Simulation summary

Within DFT-PBEsol, the (010) facet of AlIn2P3 [Cc] (film thickness 6.1 Å) is found to have an ionization energy of 5.4 eV.
ordered HfMo0.5W0.5O5 [Cm] was studied in SCAN (remark: doubtful), where its average electron effective mass equals 1.22 m0.
Within DFT-PBE, the (0001) surface of LiMg2 [P63/mmc] (7.6 Å film) is found to have a vacuum work function of 3.8 eV.
Within PBE+D3(BJ), a P substitutional on Se (PSe) in SnSSe [P6_3mc] (at a (0001) biaxial strain of +0.75% (ordered structure's axes), site fraction 1/8) is found to have an energy of substitution of 1.9 eV.
Within DFT-PBE, the (110) facet of B2 AlIr (film thickness 14.8 Å) is found to have a vacuum work function of 4.9 eV.
The (010) facet of Sn2CuAu [Imm2] (film thickness 15.7 Å) was studied in DFT-r2SCAN, where its average DOS within approximately ±0.2 eV of the Fermi level equals 0.419 states/eV per atom.
A Hf substitutional on Ta (HfTa) (next to 2 As and 4 P) in ordered TaAs0.5P0.5 [Imm2] (with 25% hafnium) was studied in DFT-r2SCAN (remark: doubtful), where its average DOS within approximately ±0.4 eV of the Fermi level equals 0.378 states/eV per atom.
Within DFT-PBE, a sheet of NbSnPtS6 [Cm] (1 layer) (remark: doubtful) is found to have a vacuum work function of 5.1 eV.
Within DFT-PBE, a Ru substitutional on Ir (RuIr) in Sn2AuIrZr2 [R3m] (1 of 4 replaced) (remark: doubtful: it includes the strain energy of another functional's geometry) is found to have an energy of substitution of 1.4 eV.
Within MACE-MPA-0 (machine-learned potential), ZnInAl3 [P-1] is found to have a Voigt–Reuss–Hill shear modulus of 12.54 GPa, an E_Hill of 34.92 GPa, a highest zone-center phonon frequency of the computed cell of 295.4 cm^-1, a polycrystalline Poisson's ratio ν (Hill average) of 0.393, a speed of sound (longitudinal, polycrystalline) of 3.912 km/s and a transverse elastic wave velocity in the polycrystal of 1.645 km/s.
Within WC, A15 AlNb3 [Pm-3n] is found to have an average DOS within approximately ±0.4 eV of the Fermi level of 1.308 states/eV per atom.
Within DFT-PBEsol, the (11-20) facet of TiSi3C4 [P3m1] (film thickness 6.3 Å) is found to have a computed Eg (direct) of 1.062 eV.